Relaxed structures from a DFT study of these cases:
- an As vacancy with added F near the interface of pseudomorphic In0.5Ga0.5As on InP(001)
- an As vacancy near the interface of pseudomorphic In0.5Ga0.5As on InP(001)

They can include metastable forms and reference structures, such as a clean host or a free molecule. Learned potentials proposed many of the starting structures, and made any amorphous part.

A periodic cell (As56FGa24In72P40, charge -1), relaxed in r2SCAN:
193
Lattice="11.8138 0 0 0 11.8138 0 0 0 35.5036" pbc="T T T"
As 4.387 1.588 0.745
As 10.288 1.588 0.747
As 1.543 4.356 0.742
As 7.447 4.357 0.748
As 4.382 7.494 0.743
As 10.291 7.5 0.745
As 1.542 10.26 0.748
As 7.45 10.274 0.736
In 0.012 0.023 2.187
In 5.926 0.028 2.188
Ga 2.97 2.98 2.216
Ga 8.871 2.978 2.223
In 0.018 5.934 2.182
In 5.917 5.932 2.188
Ga 2.968 8.881 2.222
Ga 8.874 8.902 2.208
As 7.512 7.427 3.639
As 1.62 1.486 3.651
As 7.519 1.493 3.671
As 4.314 4.474 3.663
As 10.223 4.481 3.652
As 1.619 7.39 3.665
As 4.326 10.377 3.655
As 10.224 10.383 3.667
Ga 2.979 0.03 5.128
Ga 8.877 0.037 5.15
In 0.026 2.991 5.099
In 5.912 2.985 5.129
Ga 8.872 5.979 5.096
In 0.018 8.888 5.119
In 5.92 8.898 5.135
Ga 2.971 5.935 5.154
As 7.486 4.549 6.532
As 4.325 1.496 6.593
As 10.251 1.529 6.574
As 1.601 4.458 6.594
As 4.33 7.417 6.606
As 10.239 7.407 6.579
As 1.631 10.357 6.57
As 7.511 10.377 6.605
Ga 8.898 3.12 7.934
In 0.062 0.041 8.022
Ga 8.883 8.887 8.042
In 5.927 0.043 8.1
Ga 2.965 2.976 8.057
In 0.018 5.945 8.074
In 5.914 5.961 8.115
Ga 2.973 8.891 8.081
As 7.507 1.723 9.34
As 1.605 1.506 9.536
As 4.295 4.45 9.531
As 10.24 4.458 9.522
As 1.598 7.412 9.536
As 7.537 7.442 9.547
As 4.34 10.349 9.543
As 10.302 10.344 9.454
Ga 8.904 0.181 10.606
F 7.424 10.922 10.839
Ga 2.967 0.007 10.989
In 11.737 2.888 11.021
In 5.921 3.007 11.003
Ga 2.887 5.867 11.025
Ga 8.877 5.928 10.999
In 0.017 8.883 11.031
In 5.988 8.945 11.047
As 10.109 1.363 12.437
As 4.351 1.469 12.446
As 4.271 7.326 12.406
As 1.53 4.363 12.466
As 7.498 4.481 12.481
As 10.258 7.361 12.481
As 1.615 10.356 12.478
As 6.75 9.496 13.418
Ga 2.95 2.922 13.904
Ga 8.831 2.936 13.899
Ga 2.986 8.826 13.915
In 11.776 11.771 13.949
In 5.892 0.007 13.99
In 0.002 5.864 13.983
In 5.891 5.967 13.976
Ga 8.894 8.726 14.036
As 1.571 1.469 15.39
As 7.507 1.496 15.42
As 10.218 4.329 15.413
As 4.304 4.38 15.389
As 1.602 7.384 15.409
As 10.227 10.261 15.441
As 4.216 10.34 15.462
As 7.588 7.223 15.556
Ga 2.954 5.875 16.838
In 5.914 8.833 16.796
Ga 8.858 11.78 16.842
In 0.008 2.91 16.906
In 5.87 2.913 16.909
Ga 8.862 5.723 16.947
In 11.812 8.8 16.936
Ga 2.848 11.76 16.877
As 4.318 1.332 18.326
As 10.273 1.341 18.339
As 1.54 4.497 18.333
As 4.383 7.269 18.302
As 7.43 10.391 18.303
As 7.42 4.405 18.416
As 10.27 7.206 18.355
As 1.49 10.384 18.397
In 2.947 2.923 19.89
In 8.86 2.866 19.939
In 5.89 5.882 19.93
In 2.965 8.812 19.883
In 8.846 8.817 19.863
In 5.891 11.772 19.908
In 0.012 5.869 19.956
In 11.777 11.775 19.973
P 7.355 1.427 21.417
P 1.459 1.47 21.4
P 4.427 4.38 21.399
P 10.344 4.366 21.404
P 1.481 7.372 21.407
P 7.368 7.375 21.39
P 4.434 10.28 21.391
P 10.309 10.265 21.408
In 8.857 5.878 22.84
In 2.951 11.784 22.841
In 0 2.924 22.901
In 5.902 2.923 22.885
In 2.955 5.876 22.86
In 5.905 8.832 22.886
In 11.811 8.829 22.885
In 8.843 11.763 22.871
P 4.418 1.443 24.347
P 10.322 1.437 24.349
P 7.386 4.412 24.343
P 10.327 7.348 24.346
P 1.478 10.32 24.343
P 1.48 4.412 24.358
P 4.424 7.352 24.352
P 7.376 10.306 24.369
In 2.956 2.931 25.823
In 8.86 2.933 25.817
In -0.001 5.888 25.822
In 5.911 5.886 25.819
In 2.953 8.842 25.817
In 8.864 8.832 25.826
In 0.001 11.792 25.819
In 5.901 11.796 25.824
P 1.473 1.459 27.297
P 7.38 1.462 27.296
P 4.432 4.415 27.297
P 10.336 4.414 27.296
P 1.474 7.369 27.296
P 7.382 7.363 27.301
P 4.426 10.322 27.299
P 10.339 10.32 27.297
In 0.004 2.945 28.767
In 5.911 2.945 28.77
In 2.958 5.898 28.769
In 8.866 5.895 28.772
In 0.005 8.851 28.77
In 5.911 8.851 28.768
In 2.956 11.805 28.772
In 8.865 11.805 28.768
P 4.426 1.481 30.244
P 10.334 1.481 30.243
P 1.485 4.417 30.243
P 7.392 4.418 30.245
P 4.427 7.387 30.243
P 10.334 7.387 30.244
P 1.485 10.324 30.245
P 7.392 10.324 30.243
In 0.009 0.003 31.698
In 5.914 0.002 31.698
In 2.96 2.955 31.74
In 8.869 2.957 31.739
In 0.008 5.908 31.698
In 5.915 5.91 31.699
In 2.962 8.863 31.74
In 8.868 8.863 31.739
P 1.476 1.459 33.195
P 7.383 1.463 33.189
P 4.443 4.46 33.191
P 10.349 4.461 33.194
P 1.477 7.367 33.191
P 7.384 7.367 33.194
P 4.442 10.368 33.193
P 10.35 10.368 33.191
In 0.01 2.966 34.648
In 5.919 2.968 34.646
In 0.013 8.875 34.645
In 5.918 8.874 34.648
In 2.965 0.013 34.703
In 8.874 0.02 34.691
In 2.965 5.92 34.696
In 8.872 5.921 34.703

A periodic cell (As56FGa24In72P40, charge +1), relaxed in HSE06:
193
Lattice="11.8138 0 0 0 11.8138 0 0 0 35.5036" pbc="T T T"
As 4.393 1.55 0.734
As 10.301 1.533 0.72
As 1.551 4.318 0.725
As 7.452 4.319 0.732
As 4.395 7.449 0.723
As 10.3 7.452 0.733
As 1.549 10.227 0.731
As 7.465 10.226 0.722
In 5.944 11.799 2.147
Ga 2.97 2.937 2.201
Ga 8.874 2.91 2.181
In 0.02 5.879 2.156
In 5.92 5.886 2.163
Ga 2.979 8.837 2.188
Ga 8.877 8.836 2.198
In 0.021 11.793 2.163
As 10.239 4.389 3.622
As 1.628 7.334 3.638
As 4.358 10.33 3.625
As 1.616 1.438 3.656
As 7.522 1.437 3.663
As 4.331 4.423 3.659
As 7.52 7.342 3.652
As 10.233 10.336 3.654
In 0.008 2.922 5.108
In 5.923 2.93 5.112
Ga 8.866 5.825 5.072
Ga 2.975 5.883 5.128
In 0.029 8.83 5.064
In 5.93 8.844 5.102
Ga 3.022 11.8 5.085
Ga 8.879 11.788 5.133
As 10.28 7.267 6.495
As 1.674 10.288 6.513
As 4.349 1.448 6.603
As 10.223 1.462 6.62
As 1.607 4.393 6.585
As 7.506 4.406 6.599
As 4.35 7.363 6.587
As 7.514 10.317 6.609
In 0.164 0.04 7.926
Ga 8.85 8.675 7.894
Ga 2.995 8.842 8.043
Ga 2.971 2.933 8.056
Ga 8.873 2.966 8.091
In 0.025 5.856 8.061
In 5.927 5.896 8.073
In 5.919 11.786 8.101
As 10.636 9.903 9.115
As 4.298 4.444 9.53
As 1.634 7.347 9.509
As 7.507 7.397 9.544
As 4.302 10.332 9.549
As 1.593 1.488 9.557
As 7.409 1.572 9.566
As 10.22 4.442 9.557
F 9.505 11.045 10.075
Ga 2.954 0.01 11.019
In 11.806 2.976 11.025
Ga 2.965 5.902 11.023
Ga 8.85 5.918 11.021
In 5.901 8.881 11.018
In 5.838 3.028 11.067
In 0.115 8.739 11.105
Ga 8.527 0.363 11.37
As 4.292 1.484 12.511
As 1.567 4.466 12.497
As 7.472 4.483 12.513
As 4.316 7.394 12.491
As 10.194 7.395 12.51
As 1.572 10.385 12.505
As 10.233 1.576 12.599
As 7.403 10.374 12.577
Ga 2.942 8.881 13.95
In 11.792 0.009 14.037
Ga 2.925 2.977 13.955
Ga 8.834 3.046 14.019
In 5.885 5.942 14.017
In 11.795 5.929 14.011
Ga 8.85 8.902 13.983
In 5.83 0.038 14.077
As 1.575 1.532 15.449
As 4.291 4.421 15.439
As 1.583 7.435 15.436
As 7.484 7.446 15.449
As 7.479 1.543 15.456
As 10.206 4.459 15.485
As 4.261 10.318 15.478
As 10.2 10.331 15.469
Ga 2.918 0.025 16.904
Ga 8.835 0.035 16.896
Ga 2.938 5.927 16.88
Ga 8.84 5.954 16.908
In 5.881 2.985 16.965
In 11.797 2.976 16.965
In 5.888 8.884 16.966
In 11.807 8.874 16.96
As 4.348 1.402 18.374
As 10.257 1.403 18.377
As 1.529 4.548 18.371
As 7.43 4.553 18.375
As 4.35 7.303 18.37
As 10.263 7.319 18.385
As 1.517 10.451 18.383
As 7.43 10.457 18.375
In 2.938 2.974 19.937
In 8.843 2.977 19.935
In 2.941 8.876 19.935
In 8.845 8.887 19.941
In 5.889 0.021 19.981
In 11.793 0.018 19.987
In 5.889 5.926 19.983
In 11.802 5.923 19.982
P 1.459 1.512 21.422
P 7.366 1.514 21.421
P 4.426 4.422 21.424
P 10.334 4.423 21.422
P 1.461 7.418 21.423
P 7.367 7.421 21.421
P 4.426 10.329 21.421
P 10.331 10.332 21.43
In 2.943 0.012 22.88
In 8.848 0.016 22.884
In 5.897 2.966 22.919
In 11.804 2.966 22.919
In 2.944 5.919 22.882
In 8.851 5.92 22.88
In 5.897 8.873 22.919
In 11.805 8.872 22.92
P 4.42 1.476 24.363
P 10.327 1.478 24.365
P 1.477 4.444 24.364
P 7.385 4.445 24.363
P 4.42 7.384 24.363
P 10.327 7.383 24.364
P 1.478 10.351 24.363
P 7.383 10.352 24.364
In 5.902 0.006 25.837
In 11.809 0.005 25.837
In 2.949 2.959 25.836
In 8.856 2.96 25.837
In 5.903 5.912 25.837
In 11.809 5.912 25.837
In 2.95 8.866 25.836
In 8.856 8.866 25.836
P 1.476 1.477 27.303
P 7.383 1.477 27.303
P 4.432 4.431 27.303
P 10.339 4.43 27.302
P 1.477 7.383 27.302
P 7.383 7.384 27.303
P 4.432 10.337 27.302
P 10.339 10.337 27.303
In 0.001 2.952 28.773
In 5.908 2.952 28.773
In 2.955 5.905 28.774
In 8.861 5.905 28.772
In 0.002 8.858 28.772
In 5.908 8.859 28.773
In 2.955 11.812 28.772
In 8.861 11.812 28.774
P 4.431 1.477 30.241
P 10.338 1.477 30.243
P 1.488 4.416 30.242
P 7.395 4.416 30.242
P 4.431 7.385 30.243
P 10.339 7.382 30.24
P 1.49 10.322 30.24
P 7.395 10.323 30.243
In 2.96 2.944 31.727
In 8.867 2.945 31.729
In 0.006 5.898 31.691
In 5.914 5.899 31.69
In 8.868 8.849 31.725
In 2.961 8.853 31.729
In 0.01 11.805 31.688
In 5.913 11.806 31.691
P 1.484 1.441 33.184
P 7.388 1.442 33.184
P 4.447 4.438 33.18
P 10.354 4.439 33.186
P 1.482 7.349 33.183
P 7.391 7.347 33.184
P 4.447 10.347 33.186
P 10.359 10.339 33.177
In 0.012 2.937 34.625
In 5.916 2.941 34.626
In 0.012 8.845 34.629
In 5.921 8.846 34.625
In 2.965 5.891 34.67
In 8.871 5.89 34.679
In 2.967 11.801 34.678
In 8.877 11.792 34.662

A periodic cell (As56FGa24In72P40, charge +1), relaxed in HSE06:
193
Lattice="11.8138 0 0 0 11.8138 0 0 0 35.5036" pbc="T T T"
As 4.353 1.584 0.728
As 10.262 1.584 0.732
As 1.513 4.356 0.737
As 7.414 4.359 0.725
As 4.353 7.486 0.735
As 10.261 7.496 0.725
As 1.499 10.264 0.722
As 7.415 10.264 0.735
In 5.878 0.017 2.16
In 11.793 0.02 2.163
Ga 2.937 2.968 2.204
Ga 8.838 2.978 2.192
In 5.884 5.917 2.165
In 11.798 5.938 2.153
Ga 2.912 8.873 2.185
Ga 8.836 8.875 2.198
As 7.472 1.489 3.639
As 10.191 4.489 3.634
As 4.253 10.377 3.628
As 1.576 1.475 3.658
As 4.286 4.466 3.663
As 1.575 7.383 3.664
As 7.481 7.378 3.653
As 10.196 10.371 3.65
In 5.824 8.854 5.043
Ga 2.923 0.009 5.137
Ga 8.829 0.027 5.092
In 5.885 2.973 5.105
In 11.808 3.018 5.062
Ga 2.929 5.921 5.142
Ga 8.842 5.926 5.132
In 11.788 8.88 5.101
As 10.191 1.555 6.519
As 7.375 10.379 6.494
As 4.29 1.5 6.588
As 1.555 4.456 6.61
As 7.471 4.45 6.593
As 4.299 7.398 6.604
As 10.205 7.415 6.601
As 1.561 10.333 6.614
Ga 8.679 8.864 7.911
In 0.025 0.149 7.957
Ga 8.849 2.984 8.041
In 5.86 0.02 8.057
Ga 2.937 2.97 8.057
In 5.898 5.925 8.075
In 11.782 5.931 8.095
Ga 2.957 8.875 8.085
As 9.895 10.64 9.214
As 7.508 1.468 9.511
As 4.368 4.375 9.536
As 10.225 4.412 9.544
As 1.704 7.275 9.548
As 7.5 7.404 9.543
As 1.595 1.492 9.557
As 4.329 10.327 9.554
F 11.078 9.379 9.871
In 5.941 2.927 11.037
In 0.01 2.961 11.037
Ga 3.045 5.818 11.031
Ga 8.878 5.896 10.992
In 5.91 8.85 11.04
Ga 2.983 11.813 11.001
Ga 8.8 0.052 11.104
In 0.429 8.458 11.45
As 4.341 1.448 12.497
As 10.254 1.466 12.511
As 1.605 4.426 12.511
As 7.514 4.442 12.49
As 4.347 7.351 12.511
As 7.496 10.322 12.521
As 10.223 7.302 12.564
As 1.678 10.39 12.585
Ga 2.972 2.934 13.952
Ga 8.871 2.951 13.955
In 5.931 5.889 14.012
Ga 3.031 8.852 14.01
Ga 8.884 8.859 13.984
In 5.918 11.804 14.02
In 11.811 11.808 14.04
In 0.015 5.837 14.07
As 1.619 1.493 15.449
As 7.517 1.501 15.442
As 4.327 4.385 15.439
As 1.618 7.4 15.447
As 7.525 7.395 15.449
As 10.223 4.354 15.482
As 4.362 10.297 15.488
As 10.234 10.294 15.467
Ga 2.975 5.891 16.886
Ga 8.877 5.894 16.897
Ga 2.97 11.802 16.897
Ga 8.869 11.811 16.892
In 0.027 2.923 16.979
In 5.92 2.944 16.955
In 0.025 8.841 16.966
In 5.948 8.837 16.982
As 4.381 1.375 18.374
As 10.284 1.364 18.383
As 1.557 4.518 18.374
As 7.456 4.516 18.374
As 4.381 7.273 18.375
As 10.289 7.277 18.376
As 1.554 10.423 18.377
As 7.47 10.428 18.384
In 2.967 2.945 19.938
In 8.87 2.946 19.937
In 2.968 8.849 19.936
In 8.879 8.852 19.942
In 0.014 5.896 19.982
In 5.917 5.895 19.985
In 0.011 11.799 19.988
In 5.917 11.806 19.983
P 1.478 1.493 21.422
P 7.385 1.493 21.423
P 4.444 4.402 21.426
P 10.351 4.403 21.422
P 1.479 7.399 21.423
P 7.385 7.4 21.421
P 4.444 10.31 21.422
P 10.354 10.307 21.431
In 0.006 2.948 22.919
In 5.914 2.947 22.922
In 2.96 5.901 22.883
In 8.867 5.902 22.881
In 0.01 8.852 22.924
In 5.914 8.855 22.919
In 2.959 11.808 22.881
In 8.866 11.809 22.884
P 4.426 1.467 24.365
P 10.334 1.468 24.365
P 1.484 4.436 24.365
P 7.391 4.436 24.364
P 4.427 7.375 24.364
P 10.334 7.374 24.366
P 1.486 10.343 24.366
P 7.391 10.343 24.365
In 2.954 2.952 25.838
In 8.861 2.953 25.837
In 0 5.905 25.839
In 5.908 5.905 25.838
In 2.955 8.859 25.838
In 8.861 8.859 25.838
In 0.001 11.812 25.838
In 5.907 11.812 25.838
P 1.472 1.479 27.304
P 7.378 1.48 27.303
P 4.428 4.433 27.304
P 10.334 4.433 27.304
P 1.472 7.386 27.304
P 7.379 7.386 27.304
P 4.427 10.34 27.305
P 10.335 10.34 27.304
In 2.948 0.003 28.775
In 8.855 0.004 28.774
In 5.902 2.956 28.775
In 11.808 2.957 28.773
In 2.948 5.91 28.775
In 8.855 5.91 28.775
In 5.901 8.863 28.773
In 11.808 8.863 28.775
P 4.415 1.49 30.244
P 10.322 1.492 30.242
P 1.472 4.43 30.243
P 7.379 4.43 30.245
P 4.415 7.398 30.244
P 10.322 7.398 30.244
P 1.472 10.337 30.245
P 7.377 10.338 30.242
In 5.896 0.006 31.693
In 11.802 0.01 31.691
In 2.942 2.961 31.729
In 8.85 2.961 31.731
In 5.896 5.915 31.692
In 11.803 5.914 31.693
In 2.942 8.867 31.731
In 8.846 8.868 31.727
P 1.455 1.467 33.185
P 7.363 1.465 33.185
P 4.42 4.463 33.184
P 10.329 4.463 33.187
P 1.456 7.372 33.186
P 7.361 7.375 33.185
P 4.421 10.369 33.187
P 10.322 10.374 33.18
In 5.889 2.964 34.625
In 11.799 2.966 34.631
In 5.889 8.87 34.631
In 11.791 8.875 34.617
In 2.935 0.012 34.676
In 8.843 0.012 34.68
In 2.938 5.916 34.678
In 8.844 5.92 34.675

A periodic cell (As56FGa24In72P40, net moment 1 μB), relaxed in HSE06:
193
Lattice="11.8138 0 0 0 11.8138 0 0 0 35.5036" pbc="T T T"
As 4.385 1.54 0.728
As 10.296 1.512 0.715
As 1.543 4.312 0.725
As 7.442 4.307 0.725
As 4.38 7.438 0.721
As 10.292 7.443 0.731
As 1.535 10.22 0.729
As 7.46 10.214 0.719
In 5.935 11.786 2.147
Ga 2.962 2.925 2.204
Ga 8.864 2.889 2.172
In 0.012 5.875 2.166
In 5.906 5.871 2.164
Ga 2.957 8.822 2.193
Ga 8.87 8.824 2.208
In 0.013 11.781 2.181
As 10.238 4.357 3.6
As 7.512 7.316 3.644
As 4.345 10.313 3.608
As 1.623 1.424 3.659
As 7.507 1.428 3.656
As 4.319 4.411 3.66
As 1.607 7.333 3.654
As 10.227 10.319 3.663
In 0.015 2.914 5.11
In 5.909 2.915 5.123
Ga 8.866 5.783 5.056
Ga 2.959 5.87 5.137
In 0.012 8.825 5.12
In 5.904 8.815 5.084
Ga 3.023 11.773 5.098
Ga 8.866 11.778 5.132
As 10.229 7.236 6.479
As 1.661 10.312 6.532
As 4.342 1.436 6.616
As 10.218 1.462 6.597
As 1.591 4.393 6.601
As 7.497 4.388 6.598
As 4.332 7.351 6.588
As 7.47 10.303 6.571
Ga 8.787 8.674 7.878
In 0.079 0.012 7.977
Ga 2.951 2.914 8.072
Ga 8.877 2.947 8.086
In 0.02 5.896 8.074
In 5.904 5.87 8.072
Ga 2.966 8.829 8.052
In 5.931 11.778 8.112
As 10.694 9.729 8.894
As 4.343 4.368 9.544
As 10.22 4.441 9.549
As 7.477 7.378 9.533
As 4.294 10.329 9.546
As 7.55 1.446 9.58
As 1.557 1.474 9.563
As 1.664 7.32 9.55
F 10.232 11.125 10.919
Ga 2.936 0.003 11.018
In 5.936 2.929 11.037
In 11.795 2.983 11.045
Ga 3.012 5.87 11.009
Ga 8.848 5.921 11.014
In 0.046 8.796 11.012
In 5.907 8.889 11.014
Ga 8.758 0.279 11.405
As 4.298 1.484 12.495
As 1.581 4.475 12.494
As 7.456 4.494 12.507
As 4.314 7.409 12.486
As 10.194 7.414 12.484
As 1.533 10.381 12.479
As 7.416 10.387 12.562
As 10.217 1.718 12.712
Ga 2.933 2.983 13.942
Ga 2.922 8.904 13.92
In 11.777 0.048 13.997
In 5.877 5.959 14.003
In 11.796 5.956 13.979
Ga 8.837 8.908 13.956
In 5.842 0.044 14.05
Ga 8.813 3.14 14.08
As 1.582 1.536 15.44
As 4.29 4.434 15.436
As 1.58 7.453 15.426
As 7.485 7.454 15.447
As 10.195 10.35 15.442
As 7.468 1.564 15.458
As 10.216 4.527 15.52
As 4.259 10.333 15.459
Ga 2.922 0.038 16.89
Ga 8.833 0.048 16.876
In 11.802 2.989 16.944
Ga 2.933 5.941 16.866
Ga 8.841 5.997 16.929
In 5.882 8.897 16.942
In 11.8 8.9 16.933
In 5.874 2.997 16.963
As 4.341 1.415 18.378
As 10.257 1.418 18.364
As 1.526 4.562 18.367
As 7.427 4.568 18.375
As 4.348 7.317 18.362
As 10.267 7.359 18.398
As 1.516 10.464 18.373
As 7.424 10.47 18.363
In 2.931 2.987 19.93
In 8.841 2.987 19.922
In 2.936 8.887 19.921
In 8.836 8.914 19.939
In 5.887 0.032 19.97
In 11.79 0.032 19.97
In 5.884 5.939 19.974
In 11.799 5.938 19.971
P 1.453 1.523 21.419
P 7.365 1.524 21.416
P 4.421 4.434 21.422
P 10.33 4.434 21.416
P 1.46 7.43 21.42
P 7.361 7.434 21.419
P 4.422 10.338 21.416
P 10.329 10.352 21.43
In 2.938 0.02 22.87
In 8.843 0.029 22.88
In 5.892 2.974 22.91
In 11.797 2.975 22.911
In 2.938 5.928 22.876
In 8.845 5.93 22.87
In 5.89 8.882 22.912
In 11.799 8.882 22.91
P 4.415 1.483 24.358
P 10.322 1.488 24.364
P 1.472 4.452 24.36
P 7.38 4.453 24.358
P 4.415 7.391 24.362
P 10.322 7.391 24.358
P 1.473 10.359 24.36
P 7.378 10.36 24.361
In 5.895 0.011 25.832
In 11.803 0.01 25.832
In 2.943 2.963 25.83
In 8.848 2.966 25.832
In 5.896 5.917 25.831
In 11.802 5.918 25.831
In 2.942 8.871 25.831
In 8.85 8.871 25.83
P 1.471 1.48 27.299
P 7.377 1.48 27.299
P 4.426 4.433 27.299
P 10.334 4.434 27.299
P 1.47 7.387 27.299
P 7.377 7.387 27.299
P 4.426 10.34 27.298
P 10.333 10.34 27.299
In 2.948 -0.001 28.769
In 8.854 -0.001 28.771
In 5.9 2.953 28.771
In 11.807 2.953 28.769
In 2.947 5.906 28.771
In 8.854 5.905 28.769
In 5.9 8.86 28.769
In 11.807 8.859 28.77
P 4.424 1.475 30.238
P 10.332 1.477 30.238
P 1.48 4.415 30.238
P 7.389 4.415 30.238
P 4.424 7.384 30.238
P 10.332 7.38 30.236
P 1.484 10.322 30.237
P 7.387 10.321 30.238
In 2.95 2.94 31.726
In 8.859 2.942 31.729
In 5.906 5.896 31.689
In 11.81 5.894 31.692
In 2.952 8.849 31.73
In 8.857 8.843 31.724
In 0.002 11.802 31.688
In 5.904 11.801 31.691
P 1.475 1.437 33.181
P 7.382 1.435 33.179
P 4.439 4.433 33.174
P 10.346 4.433 33.184
P 1.473 7.344 33.179
P 7.382 7.343 33.181
P 4.439 10.341 33.184
P 10.351 10.332 33.168
In 0.003 2.93 34.632
In 5.907 2.932 34.624
In 0.001 8.838 34.63
In 5.909 8.837 34.631
In 2.954 5.881 34.671
In 8.861 5.884 34.682
In 2.955 11.793 34.682
In 8.869 11.779 34.661

A periodic cell (As56FGa24In72P40, charge -1), relaxed in HSE06:
193
Lattice="11.8138 0 0 0 11.8138 0 0 0 35.5036" pbc="T T T"
As 4.377 1.56 0.733
As 10.284 1.559 0.733
As 1.531 4.338 0.733
As 7.438 4.337 0.733
As 4.377 7.466 0.734
As 10.284 7.466 0.732
As 1.531 10.244 0.733
As 7.438 10.245 0.732
Ga 2.954 2.948 2.212
Ga 8.86 2.947 2.212
In 0.002 5.903 2.182
In 5.907 5.901 2.183
Ga 2.952 8.854 2.212
Ga 8.861 8.854 2.21
In 0.002 11.809 2.183
In 5.908 11.809 2.181
As 1.599 1.458 3.661
As 7.503 1.457 3.659
As 4.309 4.439 3.658
As 10.217 4.44 3.655
As 1.599 7.362 3.662
As 7.506 7.364 3.658
As 4.307 10.348 3.655
As 10.217 10.345 3.655
In 5.904 2.948 5.123
In 0.001 2.953 5.121
Ga 2.954 5.898 5.148
Ga 8.862 5.9 5.142
In 5.902 8.854 5.116
In 11.812 8.855 5.122
Ga 2.955 11.807 5.145
Ga 8.862 11.805 5.14
As 4.321 1.47 6.599
As 10.23 1.471 6.585
As 1.583 4.426 6.602
As 7.49 4.427 6.592
As 4.324 7.376 6.594
As 10.232 7.371 6.593
As 1.588 10.329 6.593
As 7.486 10.331 6.584
Ga 8.86 8.854 8.046
In 5.921 0.004 8.081
Ga 2.949 2.943 8.07
Ga 8.854 2.939 8.052
In 0.016 5.92 8.097
In 5.908 5.902 8.084
Ga 2.946 8.842 8.066
In 11.813 11.806 8.072
As 1.591 1.471 9.543
As 7.514 1.479 9.537
As 4.314 4.416 9.536
As 10.226 4.405 9.51
As 7.505 7.383 9.537
As 4.32 10.323 9.512
As 10.216 10.318 9.496
As 1.581 7.415 9.561
In 5.912 2.942 11.009
In 11.812 2.956 11.02
Ga 2.949 5.911 10.993
Ga 8.852 5.854 10.987
In 5.884 8.841 11.008
Ga 2.98 11.802 11.002
Ga 8.882 11.783 11.027
In 11.76 8.9 11.083
As 10.237 7.262 12.445
As 4.325 1.47 12.476
As 10.222 1.496 12.481
As 1.598 4.437 12.474
As 7.47 4.436 12.481
As 4.332 7.343 12.486
As 1.648 10.346 12.474
As 7.416 10.374 12.45
F 10.377 10.218 12.593
Ga 9.059 9.042 13.736
Ga 2.953 2.946 13.926
Ga 8.861 2.966 13.917
Ga 2.983 8.86 13.913
In 11.75 11.732 13.928
In 5.883 0.004 13.992
In 0.003 5.871 13.983
In 5.95 5.939 14.013
As 7.596 7.486 15.342
As 1.578 1.475 15.378
As 7.508 1.503 15.421
As 4.318 4.409 15.408
As 10.21 4.392 15.439
As 1.593 7.418 15.407
As 4.318 10.293 15.442
As 10.216 10.327 15.533
Ga 2.945 0.008 16.835
Ga 2.953 5.911 16.839
Ga 8.834 5.938 16.819
Ga 8.846 0.013 16.902
In 0.015 2.93 16.898
In 5.907 2.957 16.91
In 5.957 8.823 16.883
In 0.009 8.847 16.951
As 4.365 1.382 18.34
As 1.538 4.523 18.334
As 7.449 4.533 18.337
As 4.376 7.293 18.331
As 10.279 1.399 18.366
As 10.268 7.272 18.355
As 1.552 10.436 18.355
As 7.426 10.426 18.365
In 5.893 0.001 19.949
In 2.953 2.956 19.889
In 8.859 2.971 19.901
In 0 5.897 19.942
In 5.904 5.906 19.933
In 2.967 8.861 19.894
In 8.863 8.861 19.897
In 0.001 11.812 19.947
P 1.473 1.501 21.401
P 7.376 1.502 21.398
P 4.436 4.409 21.397
P 10.344 4.412 21.412
P 1.475 7.403 21.393
P 7.375 7.403 21.398
P 4.433 10.316 21.412
P 10.344 10.315 21.404
In 8.858 0.002 22.848
In 2.954 5.907 22.848
In 2.949 0.002 22.855
In 0.001 2.951 22.892
In 5.906 2.954 22.887
In 8.858 5.911 22.854
In 0.004 8.857 22.886
In 5.91 8.858 22.89
P 4.425 1.47 24.348
P 10.331 1.467 24.348
P 1.483 4.438 24.348
P 7.388 4.437 24.348
P 4.425 7.375 24.347
P 10.333 7.378 24.348
P 1.48 10.342 24.349
P 7.391 10.345 24.347
In 5.907 -0.001 25.816
In 2.954 2.953 25.817
In 8.86 2.953 25.816
In 0 5.906 25.817
In 5.906 5.906 25.818
In 2.954 8.859 25.816
In 8.862 8.861 25.817
In 11.812 11.811 25.818
P 1.475 1.475 27.291
P 7.382 1.475 27.292
P 4.432 4.429 27.293
P 10.338 4.429 27.291
P 1.476 7.382 27.292
P 7.383 7.383 27.291
P 4.432 10.336 27.291
P 10.338 10.336 27.294
In 0 2.951 28.763
In 5.907 2.951 28.764
In 2.953 5.905 28.764
In 8.86 5.905 28.763
In 0 8.858 28.764
In 5.907 8.858 28.762
In 2.953 11.812 28.763
In 8.86 11.812 28.765
P 4.425 1.481 30.236
P 10.332 1.482 30.236
P 1.482 4.42 30.236
P 7.389 4.421 30.236
P 4.426 7.388 30.236
P 10.332 7.388 30.236
P 1.483 10.327 30.236
P 7.389 10.327 30.236
In 2.953 2.95 31.729
In 8.86 2.951 31.729
In 0 5.904 31.692
In 5.907 5.904 31.692
In 2.954 8.857 31.729
In 8.86 8.857 31.729
In 0 11.811 31.691
In 5.907 11.81 31.692
P 1.471 1.452 33.182
P 7.378 1.452 33.182
P 4.436 4.448 33.181
P 10.343 4.447 33.182
P 1.472 7.359 33.182
P 7.378 7.358 33.182
P 4.436 10.354 33.182
P 10.343 10.355 33.181
In 0 2.949 34.638
In 5.907 2.949 34.637
In 0 8.857 34.636
In 5.907 8.856 34.638
In 2.954 5.902 34.685
In 8.86 5.902 34.685
In 2.954 11.809 34.685
In 8.861 11.809 34.685
